When MgGe4O9 [C2] is calculated with r2SCAN+rVV10, the conduction-band effective mass is 0.33 m_e.
When orthorhombic HgMn3STe3 [Amm2, no. 38] is calculated with GGA-PBEsol (remark: not the ground state), the formation energy is 0.00 eV per atom.
When hexagonal TaPt6Si4 [P-6m2, no. 187] is calculated with mBEEF, the DOS near EF (about ±0.4 eV) is 0.414 states/eV per atom.
When Mg4CdSe5 [R3m] is calculated with PET-MAD-S 1.6 (machine-learned potential), the B0 is 48 GPa.
When tetragonal MgCd2HgS4 [I-42m, no. 121] is calculated with r²SCAN, the cell volume per atom is 24.8 A^3/atom.
We ran r²SCAN on tetragonal TaVSi2As2 [P4mm, no. 99] (remark: doubtful) and found that its phonon-limited basal-plane resistivity at 300 K is 50.02 uOhm cm, its 300 K lattice-scattering resistivity along c is 48.33 uOhm cm, its λe-ph is 0.174 and its electronic MFP λe (T = 300 K) is 10.21 nm.
When Zr2TiZn [P4/mmm] is calculated with r²SCAN (remark: doubtful: it relaxed to a cell whose proportions differ from the given one's by over 8%), the formation energy is -0.12 eV per atom.
When trigonal Ge3C [P-3m1, no. 164] is calculated with PET-OMat-S (machine-learned potential), the elastic stiffness coefficient c44 is 41.11 GPa, the Poisson's ratio (Hill) is 0.234, the vL (polycrystal) is 4.905 km/s, the transverse acoustic velocity vT in polycrystalline form is 2.891 km/s and the Debye temperature (elastic) is 364.1 K.
When YLuZnIn [I4/mmm] is calculated with r2SCAN+rVV10+SOC, the DOS near EF (about ±0.4 eV) is 0.547 states/eV per atom and the energy relative to the composition-weighted average of Y2ZnIn and Lu2ZnIn in their P4/mmm forms is 2.437 meV atom⁻¹.
When triclinic MnGa2S3O [P1, no. 1] is calculated with HSE, the cell volume per atom is 20.0 A^3/atom.
We ran BEEF-vdW on V3Cu [Pm-3n] and found that its cell volume per atom is 13.2 A^3/atom.
When tetragonal Hg2SSe [P-4m2, no. 115] is calculated with B3PW91, the cell volume per atom is 28.1 A^3/atom.
When PbZn4Te5 [Imm2] is calculated with GGA-PBEsol, the hole effective mass (harmonic mean over directions) is 0.461 m_e.
We ran r²SCAN on rhombohedral Hg2Zn3S5 [R3m, no. 160] (+2% uniaxial strain along [11-20], other dimensions held) (remark: without LO-TO splitting) and found that its maximum zone-center phonon frequency (no LO-TO splitting) is 329 cm⁻¹.
We ran optPBE-vdW on Mg6TlGaN [F-43m] and found that its DOS near EF (about ±0.4 eV) is 0.393 states/eV per atom, its maximum zone-centre phonon frequency ω_max of the modelled cell is 432.6 cm⁻¹ and its energy relative to the composition-weighted average of Mg6Tl2N and Mg6Ga2N in their Fm-3m forms is 6.050 meV atom⁻¹.
When Ta2MoIr [P4/mmm] is calculated with r²SCAN, the cell volume per atom is 16.4 A^3/atom.